Simulation summary

Na3CrH6 (R-3, no. 148) by AK13 => electron effective mass 1.28 electron masses
Ag2CdSiSe2Te2 (C2) by HISS+SOC => electron effective mass 0.14 electron masses
ordered Sc0.8Ga0.2N (C2/m, no. 12) by PBEsol => electron effective mass 0.29 electron masses
Cs2PdSe2 (Immm, no. 71) by WC (remark: doubtful) => electron effective mass 0.95 electron masses
La2CN2O2 (P-3m1, no. 164) by LDA (remark: doubtful) => electron effective mass 1.52 electron masses
Ba3Ag2Cd2As4 (P-3m1) by HSE06 => electron effective mass 0.14 electron masses
Ba2CuAgO3 (Cm, no. 8) by r²SCAN+D4 => electron effective mass 0.84 electron masses
H6S2IBr (R3m, no. 160) by r²SCAN-L (remark: doubtful) => electron effective mass 0.75 electron masses
Cs3RbPb4Br12 (Pm) by r²SCAN-L => electron effective mass 0.72 electron masses
ScNbO4 (Pnc2, no. 30) by LDA (remark: doubtful) => electron effective mass 2.32 electron masses
Zn3Al2O6 (R3m, no. 160) by r²SCAN+rVV10 => electron effective mass 0.33 electron masses
CsRbCdZrO4 (I-4, no. 82) by optB88-vdW => electron effective mass 0.52 electron masses
In2ScAsS3 (Cm, no. 8) by PBEsol => electron effective mass 0.18 electron masses
InGa4As5 (Imm2) by r2SCAN => electron effective mass 0.04 electron masses
ZnSiO3 (Amm2, no. 38) by TASK => electron effective mass 0.46 electron masses
LiZnPSe4 (I-4, no. 82) by LDA => electron effective mass 0.89 electron masses
Cd3HgSTe3 (Pm) by mBJ => electron effective mass 0.14 electron masses
LuTaN2O (Pmc21, no. 26) by r2SCAN => electron effective mass 0.66 electron masses
Pb4GeSe3Te2 (R3m, no. 160) by r2SCAN => electron effective mass 0.19 electron masses
MgZnTiSnO6 (R3, no. 146) by SG4 (remark: doubtful) => electron effective mass 0.97 electron masses
Rb2NaLiTe2 (P-4m2, no. 115) by r²SCAN-L => electron effective mass 0.26 electron masses
BaC2N2Se2 (C2/c, no. 15) by r2SCAN (remark: doubtful) => electron effective mass 1.64 electron masses
Mg3Sn2ZnO6 (Pm) by LDA (remark: doubtful) => electron effective mass 0.66 electron masses
Ba2ZnO2Br2 (C2/m, no. 12) by r2SCAN => electron effective mass 0.41 electron masses